DFT results

With r2SCAN+D3(BJ)-ATM, we obtain for a neutral interstitial hydrogen atom in Ba2BiTaO6 (Pm) (30-atom supercell) (remark: doubtful: the moment doesn't fit the electron count, so bands are partly filled on this k-mesh) a total spin magnetic moment of the cell of 0.668 μB and a largest atomic spin magnetic moment of 0.183 μB.
Calculations on neutral antisite magnesium on the titanium sublattice in normal spinel dimagnesium titanate (28-atom supercell) with DFT (r2SCAN) yield a total spin magnetic moment of the cell of 2 μB and a largest atomic spin magnetic moment of 0.391 μB.
With DFT (r2SCAN), we obtain for tungsten at the tantalum position in ilmenite-type lithium metatantalate (R-3) (x_W = 25%) a total spin magnetic moment of the cell of 1 μB and a largest atomic spin magnetic moment of 0.655 μB.
Calculations on tin at the arsenic position in Al4P3As (I-42m) ((001)-oriented, in-plane biaxial strain of -0.5%, 1 of 4 sites doped) with hybrid DFT (HSE06) (remark: doubtful) yield a total spin magnetic moment of the cell of 1 μB.
With DFT (r2SCAN), we obtain for phosphorus at the sulfur position (site 2 of 2) in Li2In2SeS3 (C2) (x_P = 16.7%) a total spin magnetic moment of the cell of 1 μB and a largest atomic spin magnetic moment of 0.445 μB.
Calculations on neutral antisite tin on the sulfur sublattice (site 1 of 2) in SnPtS2Se2 (P3m1) (24-atom supercell) with PBE+D3(BJ) (remark: doubtful: the moment doesn't fit the electron count, so bands are partly filled on this k-mesh) yield a total spin magnetic moment of the cell of 0.543 μB and a largest atomic spin magnetic moment of 0.039 μB.
With DFT (PBEsol), we obtain for In substituting for Mg (next to 1 S and 3 Se) in Mg3SSe2 (Imm2) (1 in 15) (remark: doubtful: the moment doesn't fit the electron count, so bands are partly filled on this k-mesh) a total spin magnetic moment of the cell of 0.747 μB and a largest atomic spin magnetic moment of 0.192 μB.
With r2SCAN+rVV10, we obtain for a neutral nitrogen vacancy (site 2 of 3) in Ga2AlN3 (Cmc21) (24-atom supercell) (remark: doubtful) a total spin magnetic moment of the cell of 0.311 μB and a largest atomic spin magnetic moment of 0.067 μB.
Calculations on a neutral lithium interstitial in NaLiNb2O6 (R3) (40-atom supercell) with DFT (PBE) (remark: doubtful) yield a total spin magnetic moment of the cell of 0.242 μB and a largest atomic spin magnetic moment of 0.041 μB.
Calculations on a neutral Ta vacancy in M'-YTaO4 (P2/c) (24-atom cell) with DFT (PBE) yield a total spin magnetic moment of the cell of 4.999 μB and a largest atomic spin magnetic moment of 0.888 μB.
Calculations on a neutral tungsten vacancy (site 1 of 4) in W4S7Se (P3m1) (48-atom supercell) with DFT (LDA) (remark: doubtful) yield a total spin magnetic moment of the cell of 0.142 μB and a largest atomic spin magnetic moment of 0.022 μB.
Calculations on antimony at the silicon position in 3C-carborundum (substitution level 1/27) with PW91 (remark: doubtful) yield a total spin magnetic moment of the cell of 0.109 μB and a largest atomic spin magnetic moment of 0.004 μB.
Calculations on neutral antisite aluminum on the phosphorus sublattice in GaAl3PAs3 (Pm) (32-atom supercell) with DFT (r2SCAN) yield a total spin magnetic moment of the cell of 2 μB and a largest atomic spin magnetic moment of 0.199 μB.
Calculations on indium at the cadmium position in CdMnTi2O6 (Pc) (substitution level 1/4) with DFT (PBEsol) (remark: not the ground state; doubtful: the moment doesn't fit the electron count, so bands are partly filled on this k-mesh) yield a total spin magnetic moment of the cell of 20.22 μB and a largest atomic spin magnetic moment of 3.987 μB.
With DFT (PBEsol), we obtain for neutral antisite aluminum on the vanadium sublattice in V2AlO4 (I41/amd) (28-atom supercell) a total spin magnetic moment of the cell of 1.965 μB and a largest atomic spin magnetic moment of 2.252 μB.
Calculations on silicon at the aluminum position (site 2 of 3) in InGa2Al3N6 (P3m1) (substitution level 1/9) with DFT (PBE) (remark: doubtful) yield a total spin magnetic moment of the cell of 0.125 μB and a largest atomic spin magnetic moment of 0.010 μB.
Calculations on gallium at the tungsten position in a sheet of WMoS4 (x_Ga = 16.7%) with DFT (PBEsol) (remark: doubtful) yield a total spin magnetic moment of the cell of 0.498 μB and a largest atomic spin magnetic moment of 0.118 μB.
Calculations on tantalum at the molybdenum position in WMoSTe3 (P3m1) (substitution level 1/4) with DFT (r2SCAN) (remark: doubtful: the moment doesn't fit the electron count, so bands are partly filled on this k-mesh) yield a total spin magnetic moment of the cell of 0.614 μB and a largest atomic spin magnetic moment of 0.121 μB.
Calculations on nitrogen at the oxygen position in SrBi2O6 (P-31m) (substitution level 1/18) with AM05 yield a total spin magnetic moment of the cell of 1 μB and a largest atomic spin magnetic moment of 0.783 μB.
Calculations on tellurium at the chlorine position (site 2 of 2) in CsRbO6Cl2 (R3m) (substitution level 1/6) with DFT (LDA) yield a total spin magnetic moment of the cell of 1.001 μB and a largest atomic spin magnetic moment of 0.193 μB.
Calculations on a neutral Ge vacancy (site 1 of 2) in SnGe2SiO8 (Cmm2) (24-atom cell) with DFT (PBEsol) (remark: doubtful: the moment doesn't fit the electron count, so bands are partly filled on this k-mesh) yield a total spin magnetic moment of the cell of 2.343 μB and a largest atomic spin magnetic moment of 0.567 μB.
With DFT (PBE), we obtain for a neutral vanadium vacancy in TiVO3 (R-3) (40-atom supercell) (remark: not the ground state; doubtful: the moment doesn't fit the electron count, so bands are partly filled on this k-mesh) a total spin magnetic moment of the cell of 18.69 μB and a largest atomic spin magnetic moment of 2.068 μB.
With DFT (LDA), we obtain for nitrogen at the oxygen position (site 2 of 8) in CdZnO2 (P3m1) (x_N = 12.5%) (remark: doubtful) a total spin magnetic moment of the cell of 0.220 μB and a largest atomic spin magnetic moment of 0.038 μB.
With DFT (PBE), we obtain for indium at the mercury position (site 1 of 2) in CsK3Hg4Sb4 (P2/m) (x_In = 12.5%) (remark: doubtful) a total spin magnetic moment of the cell of 0.334 μB and a largest atomic spin magnetic moment of 0.027 μB.